Calculations on W at the Ta position in TaMgLaSrO6 [Pc, #7] (at the defect's most favorable μ limit) with r2SCAN with HSE06 band edges yield a ΔE_f(q = +1) with the Fermi energy at the VBM of -3.54 eV, a ΔE_f(q = 0) with the Fermi energy at the VBM of 0.62 eV, a ΔE_f(q = -1) with the Fermi energy at the VBM of 5.26 eV, a ΔE_f(q = -2) with the Fermi energy at the VBM of 10.32 eV and a ΔE_f(q = -3) with the Fermi energy at the VBM of 16.29 eV.